Q: What does r²SCAN+rVV10 give for BaSrInSbO₆ (No. 216)?
A: The bulk modulus is 158 GPa.

Task: estimate the RPBE result for a (001)-oriented CuCd₂InSe₄ surface (No. 8).
Answer: surface energy 0.15 J/m2

Task: estimate the DFT (LDA) result for SrIr₂Ge₂ (No. 139).
Answer: density 11.31 g/cm³, energy above competing phases -97 meV/atom and states at Fermi level 0.27 per eV per atom

Task: estimate the optB86b-vdW result for SbTe2 (C2/m).
Answer: energy of formation -0.06 eV/atom

Q: What does hybrid DFT (HSE06) give for Cs24Cr7MoO28 (P1) (remark: the magnetic order is undecided)?
A: The largest atomic moment is 1.49 μB, the magnetisation is 0.00 T and the lead of parallel spins over the best other order is -35 meV per magnetic atom.

Task: estimate the DFT (r2SCAN) result for YNiGa₄ (No. 63).
Answer: mean energy of a set of vacancies 0.76 eV

Q: What does DFT (r2SCAN) give for WRu2Be (Fm-3m)?
A: The bulk modulus is 291 GPa.

Q: What does DFT (r2SCAN) give for a (150)-oriented Ti₂ZnN surface (No. 63)?
A: The surface energy is 1.78 J/m2.